Calculated properties

## MgCdZn2O4 (space group #6)
LDA results
avg. distance from Cd to its 4 NNs: 2.150 Å

## Mg5CdSe4S2 (space group #8)
r2SCAN results
avg. distance from Cd to its 4 NNs: 2.607 Å
avg. distance from Mg to its 4 NNs: 2.534 Å